Simulation summary

Within r²SCAN+U, the (110) surface of Sr2FeNbO6 (space group Fm-3m) (ending in half a plane of O over Sr2FeNbO2) is found to have an ESS − EV (filled surface states) of 0.52 eV and a half the trace of the surface stress tensor (tensile positive) of 0.2 N/m.
Within r²SCAN, a (010)-oriented surface of Ce4NS3Cl3 (space group Cmc2_1, #36) (S-terminated, with 2 Cl beneath) is found to have an ESS − EV (filled surface states) of 0.20 eV and a half the trace of the surface stress tensor (tensile positive) of 0.4 N/m.
Within r²SCAN, a (10-10)-oriented surface of β-NaCaAlF6 (F-terminated, with F, F and Ca beneath) is found to have an ESS − EV (filled surface states) of 1.43 eV and a half the trace of the surface stress tensor (tensile positive) of -0.1 N/m.
Within r²SCAN, a (101)-oriented surface of CsCu5Se3 (space group Pmma, #51) (Cu-terminated, with Se beneath) is found to have an ESS − EV (filled surface states) of 0.33 eV and a half the trace of the surface stress tensor (tensile positive) of 0.3 N/m.